HfZrS₂Te₂, Hf_Te× (next to 1 Hf and 2 Zr) in a sheet, 36-atom supercell, referenced to the pure elements by HSE06 hybrid DFT (remark: doubtful: it includes the strain energy of another functional's geometry) → E_f 4.64 eV
W₃Mo₁₃ in Amm2, #38, Mo_W× (next to 7 Mo and 1 W), Mo-rich limit, 32-atom supercell by HSE06 hybrid DFT (remark: doubtful: it includes the strain energy of another functional's geometry) → E_f 0.05 eV
Hf₄VC₅ in I4/mmm, #139, Vac_Hf× (site 2 of 2), 50-atom supercell, referenced to the pure elements by r2SCAN meta-GGA → E_f 8.59 eV
Mg₂Co₃Ga in R-3m, #166, Ga_Co×, 24-atom supercell, referenced to the pure elements by PET-OMat-S (machine-learned potential) → E_f -0.41 eV
Ca₃Pd₂ in P4/mbm, #127, V_Ca× (6-fold site), Ca-rich limit, 30-atom supercell by r2SCAN meta-GGA → E_f 2.56 eV
MgAg₂Ga₅ in Pbam, #55, V_Ga× (next to 4 Ag, 6 Ga and 2 Mg), 32-atom supercell, referenced to the pure elements by GGA-PBEsol → E_f 0.21 eV
HgZn₂S₃ in Pmm2, #25, V_Zn× (site 2 of 3), 48-atom supercell, referenced to the pure elements by r2SCAN+SOC → E_f 4.14 eV
ScV2B6 in P6/mmm, neutral V vacancy, 27-atom cell, from the pure elements by GGA-PBEsol → E_f 4.17 eV
AgNiSO₄F in P-1, #2, Ni_S×, 32-atom supercell, referenced to the pure elements by GGA-PBEsol → E_f 4.26 eV
Pd₅AuCu₂ in I4/mmm, #139, V_Au×, 32-atom supercell, referenced to the pure elements by GGA-PBEsol → E_f 1.58 eV
La₃Y₅S₈ in R-3m, #166, V_Y× (site 2 of 3), 32-atom supercell, referenced to the pure elements by GGA-PBEsol → E_f 1.75 eV
SrCa2Pd2 in P4/mbm, neutral Pd vacancy, 30-atom cell, from the pure elements by r2SCAN+D3(BJ) → E_f 1.52 eV